DFT results

BaGa<sub>2</sub>Si<sub>2</sub>O<sub>8</sub> (C2/c), O self-interstitial (O<sub>i</sub>); r2SCAN with HSE06 band edges; number of unpaired electrons per defect of charge +2 0.00; number of unpaired electrons per defect of charge +1 1; number of unpaired electrons per defect of charge 0 0.00; number of unpaired electrons per defect of charge -1 1; number of unpaired electrons per defect of charge -2 0.00
HgCd3S4 (P-43m), Cr on Cd's site; r2SCAN+rVV10 with HSE06 band edges; number of unpaired electrons per defect of charge +2 2; number of unpaired electrons per defect of charge +1 3; number of unpaired electrons per defect of charge 0 4
ordered Mg<sub>0.75</sub>Cd<sub>0.25</sub>Te (P-43m), Li incorporated on the Cd sublattice (Li<sub>Cd</sub>); r2SCAN+rVV10 with HSE06 band edges (remark: further charges may be stable); number of unpaired electrons per defect of charge 0 1; number of unpaired electrons per defect of charge -1 0.00
K2NiF4-type Ba<sub>2</sub>ZrO<sub>4</sub>, N incorporated on the O sublattice (N<sub>O</sub>), site 4c at 0 0.5 0; r2SCAN with HSE06 band edges (remark: further charges may be stable); number of unpaired electrons per defect of charge +3 2; number of unpaired electrons per defect of charge +2 1; number of unpaired electrons per defect of charge 0 1; number of unpaired electrons per defect of charge -1 0.00
SrBi<sub>6</sub>O<sub>4</sub>(PO<sub>4</sub>)<sub>4</sub> (P-1), missing Sr atom (V<sub>Sr</sub>); r2SCAN with HSE06 band edges (remark: further charges may be stable); number of unpaired electrons per defect of charge +2 0.00; number of unpaired electrons per defect of charge +1 1; number of unpaired electrons per defect of charge -1 1; number of unpaired electrons per defect of charge -2 0.00
YCuSe2 (C2/m), Y on Cu's site; r2SCAN with HSE06 band edges (remark: further charges may be stable); number of unpaired electrons per defect of charge +2 0.00; number of unpaired electrons per defect of charge +1 1; number of unpaired electrons per defect of charge 0 0.00
CaCu<sub>2</sub>S<sub>2</sub> (P-3m1), H interstitial defect (H<sub>i</sub>); r2SCAN with HSE06 band edges; number of unpaired electrons per defect of charge +1 0.00; number of unpaired electrons per defect of charge 0 1; number of unpaired electrons per defect of charge -1 0.00
BaGa<sub>2</sub>Se<sub>4</sub> (Cccm), missing Se atom (V<sub>Se</sub>), site 8l at 0.24 0.91 0; r2SCAN+rVV10 with HSE06 band edges; number of unpaired electrons per defect of charge +2 0.00; number of unpaired electrons per defect of charge +1 1; number of unpaired electrons per defect of charge 0 0.00; number of unpaired electrons per defect of charge -1 1; number of unpaired electrons per defect of charge -2 0.00
Ca<sub>2</sub>Zr<sub>3</sub>O<sub>8</sub> (C2/m), Cl incorporated on the O sublattice (Cl<sub>O</sub>), site 4i at 0.4 0 0.57; r2SCAN with HSE06 band edges (remark: further charges may be stable); number of unpaired electrons per defect of charge +1 0.00; number of unpaired electrons per defect of charge 0 1
Nb2O2(SO4)3 (Pna21), Ti on Nb's site, site 4a at 0.12 0.62 0.05; r2SCAN with HSE06 band edges; number of unpaired electrons per defect of charge +2 1; number of unpaired electrons per defect of charge +1 0.00; number of unpaired electrons per defect of charge 0 1; number of unpaired electrons per defect of charge -1 0.00
LaPS<sub>4</sub> (I4<sub>1</sub>/acd), N incorporated on the S sublattice (N<sub>S</sub>), site 32g at 0.07 0.0 0.84; r2SCAN+rVV10 with HSE06 band edges; number of unpaired electrons per defect of charge +1 0.00; number of unpaired electrons per defect of charge 0 1; number of unpaired electrons per defect of charge -1 0.00
orthorhombic LaScO<sub>3</sub>, Zr incorporated on the Sc sublattice (Zr<sub>Sc</sub>); r2SCAN with HSE06 band edges (remark: further charges may be stable); number of unpaired electrons per defect of charge +1 0.00; number of unpaired electrons per defect of charge 0 1